Formula, Space group, Method, Remark, Net magnetic moment [μB per atom]
PbSO3, P21/m, HSE06, -, 0.00
Na4Al3Si3O12(OH), R3c, r2SCAN+rVV10, -, 0.00
triclinic SrMg8Zn15S24, "P1, triclinic", r2SCANh, -, 0.00
orthorhombic DyCu7Al5, "Imm2, orthorhombic", r2SCAN, 4f moments left out, 0.00
MgMnO3 ilmenite, -, HSE06, -, 0.00
CaZnSeS, P3m1, HSE06, -, 0.00
triclinic Bi24PtAs7S48, "P1, triclinic", r2SCAN+rVV10, the magnetic order is undecided, 0.01
triclinic (CH7N4)(C3H2O5N5), "P-1, triclinic", r2SCAN+rVV10, -, 0.00
monoclinic CuInTeS, "Cc, monoclinic", HSE06+D3, -, 0.00
LaRhBi2, P4/nmm, r2SCAN+rVV10, the magnetic order is undecided, 0.11
cubic VNi27Si26, "Pm-3m, cubic", r2SCAN, -, 0.00
orthorhombic Al5Sb3Te3, "Pmm2, orthorhombic", r2SCAN+rVV10, -, 0.00
trigonal Fe4AlGe, "P3m1, trigonal", r2SCAN, -, 1.57
cubic In3VO6, "Ia-3, cubic", r2SCAN+U, -, 0.00
tetragonal AgAl5Te8, "P-42m, tetragonal", r2SCAN+rVV10, -, 0.00
monoclinic ordered CuIn0.5Al0.5SeS, "C2, monoclinic", r2SCAN, -, 0.00